| Formula | Symmetry | Method | Onset of direct absorption at 1 per μm [eV] | Computed onset above band gap [eV] | Onset of direct absorption at 10 per μm [eV] | Direct absorption at 589 nm [per μm] | Efficiency of an ideal solar cell 0.5 μm thick by direct absorption [%] |
|---|---|---|---|---|---|---|---|
| Co(NH3)3(CN)3 | R-3 | r²SCAN+rVV10 shifted to the HSE06 gap | 6.46 | 0.50 | 6.75 | 0.00 | 0.0 |
| BiO$_{6}$SbTi | #163 | r²SCAN shifted to the HSE06 gap | 3.88 | 0.91 | 4.10 | 0.00 | 1.5 |
| C$_{5}$H$_{9}$NO$_{5}$Rh | #2 | r²SCAN+rVV10 shifted to the HSE06 gap | 3.95 | 0.02 | 5.35 | 0.00 | 0.0 |
| Rb2MgBrCl3 | Immm | r²SCAN+rVV10 shifted to the HSE06 gap | 6.19 | 0.40 | 6.85 | 0.00 | 0.0 |